r2SCAN+D3(BJ)-ATM predicts that In-site Ga (site 1 of 2) in CuZn3InS5 [No. 1] (on 1 of 4 sublattice sites) has a substitution energy of -0.22 eV.